LAK on r²SCAN geometries predicts that the F-43m AlP host with carbon incorporated at 1.56% of the aluminum lattice positions (3.8×10²⁰ cm⁻³) (neutral dopants in a periodic supercell, undoped r2SCAN lattice parameters, without SOC) (remark: not checked against measurements) has a proportion of the CBM wavefunction residing on C of 2.2 % and a CBM spin splitting (minority − majority) of 0.023 eV. r²SCAN predicts that P-4m2 GaAlAs2 doped with 1.4×10²¹ cm⁻³ C (12.5% of the Al sites) (ordered-alloy model without spin-orbit coupling, periodic arrangement of neutral dopant atoms, undoped bulk r2SCAN cell dimensions) (remark: not checked against measurements) has a proportion of the CBM wavefunction residing on C of 2.4 % and a CBM spin splitting (minority − majority) of 0.014 eV. TASK on r²SCAN geometries gives C-doped cubic BN (F-43m) with 1.56% of the B sites substituted (1.3×10²¹ cm⁻³) (neutral dopants in a periodic supercell, lattice constants fixed at the undoped r2SCAN values, 3m site symmetry, without SOC) (remark: not checked against measurements) a proportion of the CBM wavefunction residing on C of 5.1 % and a CBM spin splitting (minority − majority) of -0.154 eV.